According to RPBE, the (111) surface of WPt [Fd-3m] (remark: on the W3Pt side of (111), nearest to W) has a barrier to splitting gaseous N2 in RPBE of 0.05 eV. At the r2SCAN meta-GGA level, interstitial H in MgPd14Ga [P4/mmm] shows a binding energy of one added H atom of 0.11 eV, a volume that one added H atom takes up of 3.9 Å³ and a change of the cell's net moment with one H atom added of 0.00 μB. According to r2SCAN+rVV10, the (100) surface of NdCu4Ag [F-43m] has a surface energy of 1.7 J/m². According to r2SCAN meta-GGA, CuBeGaSe3 [Cc] has a density of 5.20 g/cm³, an energy above competing phases of 26 meV/atom and a cohesive energy of 3.69 eV/atom.